First-principles data

Within MS2, MoRu2Ir2Al4 in P3m1 is found to have a density of states N(E) averaged over approximately EF ± 0.4 eV of 0.716 states/eV per atom.